Simulation summary

PET-OMat-S (machine-learned potential) predicts that trigonal AlWCN (No. 156) has a volume of 12 Å³/atom.
PBEsol predicts that Ti5VC6 (C2/m) (remark: without LO-TO splitting) has a highest zone-center phonon frequency of 738 cm-1.
PBE gives 1T-NiTe2 (P-3m1) a lattice constant a of 3.886 Å, a lattice constant c of 5.333 Å, a density of 7.473 g/cm³, a mean distance to the nearest neighbour of 2.598 Å and a shortest distance between two atoms of 2.598 Å. In the lab, it shows a = 3.869, c = 5.308 Å (melonite, cadmium iodide type) and a density of 7.35 g/cm³ (melonite, average value).
rVV10 gives the (010) surface plane of orthorhombic Na₂PtO₂ (No. 71) (4.6 Å slab) (remark: doubtful: it includes the strain energy of another functional's geometry) a surface energy of 0.8 J/m2.
MS2 gives K2NaCoF6 (F-43m) a net magnetic moment of 0.4 μB/atom.
PBE+SOC gives a (001)-oriented film of Au (≈12 Å thick, Au → Ta substitution at the outermost Au sites) a work function of 4.8 eV.
PBEsol predicts that trigonal ordered Al₀.₂₅Ga₀.₇₅N (No. 156) (remark: doubtful: the cell and its end members may not have kept one structure) has an energy of mixing from AlN and GaN in the P63mc structure of 5.203 meV/atom.
r2SCAN gives a neutral Bi vacancy in Na3BiO4 (P2/c) (32-atom cell, from the pure elements) (remark: doubtful) a formation energy of 9.9 eV.
PBE0@PBE predicts that the (001) surface plane of MgO (12.6 Å slab) has an ionization energy of 6.9 eV. In experiments on MgO (Fm-3m), the ionisation energy is 6.7 eV (MIES).
PBEsol gives monoclinic K₈SnSi₃O₁₂ (No. 6) (remark: doubtful) a hole mass (harmonic mean over directions) of 1.790 m_e.
PBE predicts that the N_O defect (4-fold site) in rhombohedral InAlO₃ (No. 155) (16.7% N-doped) has a net spin moment of the cell of 1 μB.
PET-OMAD-S (machine-learned potential) predicts that the (101̄1) surface plane of rhombohedral GeSb₂Te₄ (No. 166) (7.3 Å slab) has a surface energy of 0.3 J/m2.